Computed values

At the DFT-PBEsol level, Sc2BiSe (Pmmn) shows a lowest optical phonon frequency at Γ (imaginary shown as negative) of 33.76 cm⁻¹.
According to DFT-PBEsol, NaBaTeF (P4/nmm, #129) has an average volume per atom of 26.9 A^3/atom.
At the MACE-MPA-0 (machine-learned potential) level, CdCu2O3 (Cmmm, #65) shows a G_VRH of 29.71 GPa, a VRH Young's modulus of 82.51 GPa, a Poisson's ratio (Voigt–Reuss–Hill average) of 0.388, a speed of sound (longitudinal, polycrystalline) of 4.970 km/s, an isotropic aggregate V_S of 2.123 km/s and a θ_D from the mean sound velocity of 311.4 K.
According to DFT-HSE06, LuAlH6 (R-3m, #166) (using the NdAlH6 cell parameters) has a calculated band gap of 2.88 eV.
According to DFT-r2SCAN, PdSn3Bi3 (I4mm, #107) has a formation energy of 0.08 eV atom⁻¹.
According to DFT-r2SCAN, NbCo3Ge2 (P63/mmc, #194) has an electronic density of states near the Fermi level (within about 0.4 eV) of 0.539 states/eV per atom, a spin polarisation of the electronic states near the Fermi level of 39.85 % and a largest local spin magnetic moment μ_spin of 0.634 Bohr magnetons.
According to optPBE-vdW, La2NP (P4/nmm) has a formation energy of -1.43 eV atom⁻¹.
According to r2SCAN+rVV10, ZnMn2TiO6 (R3, #146) (+0.75% equibiaxial strain in (0001)) has an average volume per atom of 10.2 A^3/atom.
According to TASK, SrPbZn2Cl8 (I-4, #82) has an optical absorption threshold at 10 per micron of 6.067 eV, a spectral reflectance at 589 nm of 7.803 %, a n(589 nm) of 1.775, an Im(ñ) at 589 nm of 0.000, a n(193 nm) of 2.474 and an Im(ñ) at 193 nm of 0.679.
According to DFT-r2SCAN, MgNbFeAl (F-43m, #216) has a bulk elastic modulus of 151 GPa.
According to PET-OMat-S (machine-learned potential), PbMn4Se2Te3 (I-4m2, #119) (remark: without LO-TO splitting) has a top zone-centre optical mode of 192 cm⁻¹.
According to DFT-PBEsol, PtCoAl (P63/mmc, #194) has an electronic density of states near the Fermi level (within about 0.2 eV) of 0.823 states/eV per atom, a spin polarisation of the electronic states near the Fermi level of -31.85 %, a G_VRH of 80.88 GPa, a VRH Young's modulus of 214.5 GPa, a largest local spin magnetic moment μ_spin of 0.797 Bohr magnetons and an E − E(C2/m) of 86.50 meV atom⁻¹.
At the MVS level, IrMn7 (Fm-3m, #225) (remark: doubtful: the cells may be in different spin or electronic states, so their differences needn't come from the stated change) shows an electronic density of states near the Fermi level (within about 0.2 eV) of 1.304 states/eV per atom, a spin polarisation of the electronic states near the Fermi level of 9.72 % and a largest local spin magnetic moment μ_spin of 1.995 Bohr magnetons.
At the HSE06+D3(BJ) level, TaWSSe3 (P-3m1) (at 2 GPa) shows a calculated band gap of 0.00 eV.
At the MACE-MPA-0 (machine-learned potential) level, Ta6WMo5 (Immm) shows an average volume per atom of 16.9 A^3/atom.
At the DFT-PBEsol level, MgZrTe2 (P63/mmc, #194) shows a formation energy of -0.83 eV atom⁻¹.